Computed values

compound & space group & system & theory & remark & result \\
\hline
chlorine substituting for oxygen in amorphous indium gallium zinc oxide (In:Ga:Zn = 1:2:1) & - & charge +1, as a chloride ion, with Cl bonded to Ga at 2.38 Å, Zn at 2.44 Å & r²SCAN & a learned potential made the glass & harmonic wavenumber of the highest localised defect vibration (host immobilised) 251 cm⁻¹; QTAIM charge of that Cl atom -0.65 e \\
aluminum antimonide (AlSb) & F-43m, cubic & Al knock-on, 144-atom simulation box at 0 K, 4 bonded Sb neighbours, impulse along [1 1 0.17] at 28° to the direction towards one of them, Al atom 4.3 Å forward along the recoil axis and 0.5 Å off it & r2SCAN molecular dynamics & - & largest single-atom E_kin excluding the struck atom, following a recoil of 6.91 eV 1.5 eV; largest single-atom E_kin excluding the struck atom, following a recoil of 8.29 eV 1.8 eV; largest single-atom E_kin excluding the struck atom, following a recoil of 9.95 eV 2.1 eV; largest single-atom E_kin excluding the struck atom, following a recoil of 11.9 eV 2.4 eV; largest single-atom E_kin excluding the struck atom, following a recoil of 14.3 eV 2.7 eV; largest single-atom E_kin excluding the struck atom, following a recoil of 15.7 eV 2.9 eV \\
a 6-atom Mn cluster on monolayer 1T-PtSe2 & - & lowest form found, unreacted with the surface & HSE06+D3(BJ)//r2SCAN+rVV10 & the same calculation in r2SCAN+rVV10 missed its lab check; rests on an intact structure that is metastable against reacting with the surface; the program warned about an electronic state & energy released per atom on forming the adsorbed cluster from free gas-phase atoms (positive if exothermic) 1.87 eV; ΔE of fission into supported clusters of size 4 and 2 0.77 eV \\
Ti2N & P42/mnm & cleavage on the (001) plane, anti-rutile-type structure, cut between atomic planes 1.51 Å apart, with Ti and N outermost on both sides & PBEsol on rescaled r2SCAN geometries & not checked against measurements; may be of another magnetic state & work of cleavage into two relaxed (1×1) surfaces 6.07 J/m^2; sum of the unrelaxed surface energies of the two cleavage faces (γ_1 + γ_2) 6.65 J/m^2; rigid-block cohesive strength estimated at the separation of maximum traction in r2SCAN 47.4 GPa \\
reaction Ir(EtCp)(cod)* → Ir(cyclo[CCH2CH2CHCHCH2CH2CH])(EtCp)* + H* on Ir(211) precovered with 7.7 O per nm² & - & 1.82 nm² cell, cod: 1,5-cyclooctadiene & harmonic transition-state theory on optB88-vdW//rev-vdW-DF2 & the same calculation in rev-vdW-DF2 missed its lab check on clean surfaces' barriers; the barrier may be too high, as the path starts above the reactants' lowest state; any barrier to entering the layer is left out; may be too fast, as any rise to the separated fragments isn't counted & log10(reaction probability per collision from the gas) at 300 °C, site blocking by the layer ignored -1.0 \\
Si0.5Ge0.5(100) surface with OH on the Si atom and H on the Ge atom of every dimer, on alternating sides of the dimer row & - & etch step (*Ge)2(*GeH)Si(OH) + HF(g) + HF(g) → (*Ge)(*GeH)SiF(OH) + *GeH + HF(g) (HF breaking the Si-Ge back bond, with a second HF as the proton's relay), attack on the 2.39 Å bond of the Si with pre-reaction bonds to O (1.66 Å) and Ge (2.39, 2.39, 2.46 Å), in a cell of 1.22 nm² & transition-state theory on HSE06-D3(BJ)//r2SCAN+rVV10 with a ωB97M-V cluster correction & r2SCAN+rVV10 missed its lab check on barriers; one random arrangement of the alloy & log10(k/s⁻¹) for barrier crossing from the adsorbed state at 25 °C -14.2; log10(k/s⁻¹) for barrier crossing from the adsorbed state at 250 °C -2.7; log10(k/s⁻¹) for barrier crossing from the adsorbed state at 600 °C 3.5 \\
monoclinic ZrO2 & P21/c & Cr on Zr's site, charge +1, spin 1/2, about C1 symmetry, nucleus: Cr with 6 O at 1.62 to 2.28 Å, part of the defect and with the most spin & r2SCAN on HSE06 geometries & - & ∫(ρ↑ − ρ↓) dV over the atom's Voronoi cell 1.128 electrons \\
amorphous InGaZnO4 surface with OH at an areal density of 6.9 nm⁻² & - & Sn atom (in Br2HOSn; bonded to O and 2 Br, and to 3 O of the surface) of the adsorbed product of the step O-SnBr3* + H2O → O-SnBr2(OH)* + HBr (earlier: SnBr4 binds at O-H and loses Br as HBr), 0.86 nm⁻² coverage & r2SCAN on r2SCAN+rVV10 geometries & one small patch, and a learned potential made the glass; the surface is metastable, as it has a lower form; the product may have lower forms & ground-state Bader charge of Sn 2.26 e; Bader charge of Sn with the core hole (hole charge included) 2.45 e; adsorbate Bader electron gain in the core-hole state (overstates charge transfer) 0.36 \\
amorphous ternary oxide containing gallium and zinc in a mole ratio of 5 to 1 & - & Zn atom (bonded to 4 O; 3.74 Å from the defect) at an O vacancy (charge +2; the missing O was bonded to 2 Ga and 1 Zn; nearest metals Ga at 1.8 Å, Zn at 2.4 Å, Ga at 2.5 Å, Ga at 3.2 Å and Ga at 3.5 Å) & LAK on r2SCAN geometries & such values missed their lab check; a learned potential made the glass & C_Q (e²qQ/h) of ⁶⁷Zn 14.9 MHz \\
amorphous CaMgSi2O6 network & - & reaction Ca-O + NH3 → Ca-NH2 + H-O of one molecule with one Ca-O bond, single typical site, bond length 2.41 Å, first shell of target Ca: 7 O, of leaving O: 1 Si and 3 Ca, angles to the bond at O: 98°, 101°, 161° & PBE0-D3(BJ) on r2SCAN+rVV10 geometries & a learned potential made the glass; the attacked bond doesn't fully break & calculated E_g(Γ) at the transition state 5.42 eV; calculated zone-center band gap of the reacted supercell 5.40 eV \\
gallium phosphide (GaP) & - & vacancy-mediated Se diffusion on the P sublattice, path: the lowest for long-range travel, charge -2 & HSE & a rival form or path lies close; not checked against measurements & volume of migration, defined as +∂E_m/∂p -2.8 Å3; lowest slope of migration energy vs. tensile biaxial strain in the (001) plane among hop orientations -6 meV/%; highest slope of migration energy vs. tensile biaxial strain in the (001) plane among hop orientations 43 meV/%; min. dE_m/dε over orientations (uniaxial stress ∥ [110], tensile ε > 0) -98 meV/%; max. dE_m/dε over orientations (uniaxial stress ∥ [110], tensile ε > 0) 130 meV/% \\
Re diffusion in bulk hcp Ru & - & - & RPBE & the same calculation in r2SCAN missed its lab check & diffusion barrier of the Re_RuV_Ru pair 2.28 eV \\
Sn-substitutional Pb in freestanding ML 1T-SnSe2 & - & - & HSE & such sites, shapes and spins missed their lab check & net spin magnetic moment (q = 0) 0.0 μB; d_min(Pb–Se) in charge state 0 2.78 Å; Bader charge of Pb for the defect in charge state 0 1.12 e; net spin magnetic moment (q = -1) 1 μB; d_min(Pb–Se) in charge state -1 2.88 Å; Bader charge of Pb for the defect in charge state -1 1.02 e \\
germanium (Ge) & - & substitutional P complexed with substitutional Sn (P_Ge–Sn_Ge), at the measured lattice, charge +1, atom: P with 3 Ge at 2.41 Å and 1 Sn at 2.56 Å, part of the defect & r²SCAN & - & ground-state Bader charge of P -0.66 e \\
cubic BN (F-43m) containing 1.3×10²¹ cm⁻³ substitutional C on B sites (1.56% site fraction) & - & neutral impurities periodically arranged on sites of 3m symmetry, undoped crystal's r2SCAN cell dimensions, no spin-orbit interaction & LAK on r2SCAN geometries & not checked against measurements & doping-induced shift ΔE of the lowest sublevel of the split CB edge for minority-spin electrons -0.360 eV; spectral wt. (lowest CB-edge sublevel, minority spin) 25 %; ΔE on doping, 2nd-lowest split CBM level (minority spin) 0.021 eV; 2nd-lowest E_c sublevel spectral weight (minority spin) 66 %; energy shift with doping of the third-lowest level split from the conduction band edge (minority spin) 0.784 eV; spectral weight of the third-lowest level into which the conduction band edge splits, minority spin 8 % \\
vanadium nitride (VN) & P-6m2, hexagonal & one extra Ti atom, on a V site, having kicked out the V atom & r²SCAN & - & Ti Bader charge 1.66 e; atomic magnetic moment of titanium 0 μB; Ω_rel 21.4 Å3; shortest Ti-N interatomic distance 2.05 Å; shortest Ti-V interatomic distance 2.63 Å \\
beta-silicon nitride & - & C-for-Si substitution complexed with a Ge-for-Si substitution (C_Si–Ge_Si), M_tot = 1 μ_B at q = +1, M_tot = 0 μ_B at q = 0, metastable state at q = 0 & HSE06 + one-dimensional multiphonon theory & one vibration describes it poorly; from an extrapolated curve; such values missed their lab check badly, and real capture can be far faster & hole-capture cross section of the 0 charge state at room temperature, direct multiphonon process 3.7e-19 cm²; hole-capture cross section of the 0 charge state at 150 K, direct multiphonon process 3.1e-22 cm²; hole-capture cross section of the 0 charge state at 450 K, direct multiphonon process 6.3e-18 cm²; direct multiphonon hole capture coefficient at room temperature for the defect in charge state 0 4.3e-12 cm³/s; apparent activation energy E_σ for hole capture at charge 0, from the cross-section near 300 K 0.21 eV \\
conversion of H2O* + O* to 2 OH* on the Al-terminated Ni2Al3(10-11) slab & - & - & r2SCAN+rVV10//rev-vdW-DF2 & the same calculation in rev-vdW-DF2 missed its lab check & E_TS − E_IS, with the reactants adsorbed separately as the initial state 0.12 eV \\
wurtzite AlN & P63mc & Re on Al's site, net spin 0 μB at charge 0 and 1 μB at charge -1, in a metastable form at charge -1 & HSE & - & ΔQ (0/-1) 1.55 amu^½ Å; maximum displacement of any atom between the q = 0 and q = -1 geometries 0.13 Å \\
a single Ag adatom on Ta(110) under 3% of biaxial tension & - & - & r2SCAN+rVV10 & the program warned about an electronic state & adatom–Ta bond length (shortest) at the most stable site 2.75 Å; vertical distance above the outermost atom of the clean surface, at the minimum-energy site 2.10 Å; Bader charge at the preferred adsorption site -0.45 e; unsigned Hirshfeld spin moment of the adatom in its ground-state adsorption site 0.00 μB \\
monoclinic hafnium oxide & P21/c, monoclinic & Si-for-Hf substitution complexed with a Zr-for-Hf substitution (Si_Hf–Zr_Hf), spin-1/2 center with charge -1 and roughly C1 symmetry & r2SCAN on HSE06 geometries & - & summed spin population Σρ(Hf) 0.04 electrons; summed spin population Σρ(O) 0.34 electrons; summed spin population Σρ(Si) 0.61 electrons; summed spin population Σρ(Zr) 0.01 electrons \\
niobium carbide (NbC) & Fm-3m, cubic & Ti diffusion via vacancies, occupying the Nb lattice site, associated with a missing Nb atom & r²SCAN & - & Bader charge on Ti at the saddle point 1.69 e; magnetic moment of Ti at the transition state 0 μB; relaxation volume ΔV_rel at the transition state 2.5 Å3; nearest titanium-carbon distance at the transition state 2.10 Å; nearest titanium-niobium distance at the transition state 2.63 Å \\
hydroxyl-covered anatase TiO2(001) with a terminal OH density of 4.7 × 10¹⁴ cm⁻² & - & C atom (bonded to 2 H and 2 C; one of 4 alike) of intact adsorbed HexSH, 0.78 nm⁻² coverage & r2SCAN ΔSCF on r2SCAN+rVV10 geometries & its lab check passed, but had no case like this; the real surface's full reconstruction is left out & binding energy E_b of the carbon 1s level with respect to the vacuum level of the surface without adsorbates (calibrated to one measured line) 289.82 eV \\
gallium nitride (GaN) & P63mc, hexagonal & N knock-on, B4 (wurtzite) structure, knock-on atom with 4 bonds to Ga, 192-atom box at 0 K, knock-on direction [-0.79 -0.21 1 -0.34], 40° from aiming at a first neighbour, Ga atom at forward distance 1.5 Å and lateral offset 1.2 Å & r2SCAN molecular dynamics & not checked against measurements; a lower window of damage may have been missed & threshold displacement energy for any permanent damage 41.0 eV; TDE for Frenkel pair production (PKA or any other atom) 41.0 eV \\